Computed values

optB88-vdW//r2SCAN+rVV10 gives the reaction Ru(EtCp)2 → C14H17Ru* + H* (by C-H scission; Ru(EtCp)2 = bis(ethylcyclopentadienyl)ruthenium) at a full inhibitor layer of pivalic acid (bound by tBuCOOH → C5H9O2* + ½ H2; 3.8 per nm²) on bare Ru(0001) surface (surface cell area 1.57 nm²) (remark: not checked against measurements; an unconfirmed saddle; the inhibitors move aside, over an unknown barrier) an apparent barrier (transition state vs. separated reactants) of 0.55 eV, an energy barrier with respect to the adsorbed state of 1.41 eV and a ΔE‡ shift of the TS level by the inhibitor (inhibited − uninhibited, best site on each) of 2.23 eV. rev-vdW-DF2 on r2SCAN+rVV10 geometries predicts that the reaction Si-O + HF → Si-F + H-O of one molecule with one Si-O bond in OSG (SiCOH) with a Si-CH₂-Si to Si-O-Si ratio of 1:3 (Si₃₂C₁₆O₄₈H₃₂ cell) (a single 1.63 Å bond, picked for its low TS energy, between the attacked Si (bound to 3 O, 1 C) and the leaving O (bound to 2 Si, bond angle 138°)) (remark: barely checked against measurements; the glass is a bond-switching model; probably about 0.2 eV too low, to judge by coupled cluster on molecules; the highest of 2 saddles) has a TS energy (relative to the isolated molecule and bare glass) of 0.41 eV and an activation energy relative to the molecule's lowest-energy state next to the bond of 0.88 eV. optB88-vdW//r2SCAN+rVV10 gives the reaction iPrOH → OiPr* + H* (by O-H scission, with the H going to the surface's N; iPrOH = isopropanol) on TiN(100) (clean surface) (surface cell area 1.16 nm²) (remark: r2SCAN+rVV10 missed its lab check on barriers) an apparent barrier (transition state vs. separated reactants) of -0.51 eV. optB88-vdW//r2SCAN+rVV10 predicts that the reaction Ru(tmm)(CO)3 → Ru(tmm)(CO)2* + CO* (Ru(tmm)(CO)3 = tricarbonyl(trimethylenemethane)ruthenium) at a full inhibitor layer of acetic acid (bound by AcOH → C2H3O* + O* + ½ H2; 3.9 per nm²), less one molecule per cell, on bare Mo(110) surface (surface cell area 1.54 nm²) (remark: not checked against measurements; from a constrained structure, not a true saddle; the inhibitors move aside, over an unknown barrier; the top may be a constrained point on the way into the layer) has an apparent barrier (transition state vs. separated reactants) of 0.91 eV and a ΔE‡ shift of the TS level by the inhibitor (inhibited − uninhibited, best site on each) of 5.41 eV. ωB97M-V//r2SCAN+rVV10 gives the reaction [C6H6N]* + Hf(OtBu)4 → OtBu* + [C6H6N]Hf(OtBu)3 (Hf(OtBu)4 = tetrakis(tert-butoxo)hafnium) at a full inhibitor layer of aniline (bound by aniline + OH* → C6H6N* + H2O; 4.2 per nm²), less one molecule per cell, on amorphous HfO₂ surface with an OH density of 6.7 nm⁻² (surface cell area 1.19 nm²) (remark: not checked against measurements; an unconfirmed saddle; one patch of a glass that a learned potential made) an apparent barrier (transition state vs. separated reactants) of 0.15 eV. rev-vdW-DF2//r2SCAN+rVV10 predicts that the reaction O-H* + MoO2Cl2 → O-MoO2Cl* + HCl at a full inhibitor layer of iodoethane (bound by EtI + H* → C2H5* + HI; 4.5 per nm²), less one molecule per cell, on amorphous Al₂O₃ surface with an OH density of 7.2 nm⁻² (surface cell area 1.11 nm²) (remark: not checked against measurements; one patch of a glass that a learned potential made; the slab has a lower form) has an apparent barrier (transition state vs. separated reactants) of -0.21 eV, an energy barrier with respect to the adsorbed state of 0.63 eV, an energy change of reaction from isolated reactants to adsorbed products of -0.62 eV and an overall energy change of reaction from isolated reactants to isolated products of -0.36 eV. rev-vdW-DF2//r2SCAN+rVV10 gives the reaction O-H* + Ir(acac)3 → O-Ir(acac)2* + Hacac (Ir(acac)3 = tris(acetylacetonato)iridium) at a full inhibitor layer of (dimethylamino)trimethylsilane (bound by SiMe3(NMe2) + H* → SiC3H9* + C2H7N; 2.8 per nm²) on amorphous SiO2 with 4.1 OH per nm² (1.45 nm² cell) (remark: not checked against measurements; from a constrained structure, not a true saddle; one patch of a glass that a learned potential made; the slab has a lower form) an apparent barrier (transition state vs. separated reactants) of 4.22 eV. rev-vdW-DF2//r2SCAN+rVV10 predicts that the reaction Hf(NMe2)4 → C8H23HfN4* + H* (by C-H scission; Hf(NMe2)4 = tetrakis(dimethylamido)hafnium) at a full inhibitor layer of 1,2-ethanedithiol (bound by ethanedithiol → C2H4* + 2 S* + H2; 2.0 per nm²), less one molecule per cell, on bare W(110) (1.48 nm² cell) (remark: not checked against measurements) has an apparent barrier (transition state vs. separated reactants) of -0.92 eV, an energy barrier with respect to the adsorbed state of 0.30 eV, a ΔE‡ shift of the TS level by the inhibitor (inhibited − uninhibited, best site on each) of 2.12 eV and an energy change of reaction from isolated reactants to adsorbed products of -1.24 eV. r2SCAN on r2SCAN+rVV10 geometries gives the reaction Si-H + HBr → Si-Br + H2 of one molecule with one Si-H bond in hydrogenated amorphous silicon nitride (SiN:H) with 20% H (modelled as Si44N62H26) (at one 1.48 Å bond picked as typical, with the attacked Si bonded to 1 H and 3 N, and the leaving H to 1 Si) (remark: barely checked against measurements; the glass is a bond-switching model; probably about 0.2 eV too low, to judge by coupled cluster on molecules) a TS energy (relative to the isolated molecule and bare glass) of 2.14 eV and an activation energy relative to the molecule's lowest-energy state next to the bond of 1.37 eV. rev-vdW-DF2//r2SCAN+rVV10 gives the reaction [C3H4F3S]* + MoCl5 → Cl* + [C3H4F3S]MoCl4 at a full inhibitor layer of CF3C2H4SH (bound by CF3C2H4SH + NH2* → C3H4SF3* + NH3; 3.4 per nm²), less one molecule per cell, on amorphous Si3N4 with 4.3 NH2 and 4.3 NH per nm² (1.16 nm² cell) (remark: not checked against measurements; its edge-sharing tetrahedra may be unusually reactive; one patch of a glass that a learned potential made; the reference layer relaxed to a lower form; the slab has a lower form) an apparent barrier (transition state vs. separated reactants) of 0.12 eV, an energy barrier with respect to the adsorbed state of 1.06 eV, an energy change of reaction from isolated reactants to adsorbed products of -1.04 eV and an overall energy change of reaction from isolated reactants to isolated products of -0.21 eV. optB88-vdW//r2SCAN+rVV10 gives the reaction [C2H3O2]* + HfCl4 → Cl* + [C2H3O2]HfCl3* at a full inhibitor layer of acetic acid (bound by AcOH → C2H3O2* + ½ H2; 7.2 per nm²) on bare Pt(111) surface (surface cell area 1.67 nm²) (remark: not checked against measurements; an inhibitor lifts off the surface, over an unknown barrier; an unconfirmed saddle; includes a rearrangement of the surface) an apparent barrier (transition state vs. separated reactants) of -0.64 eV.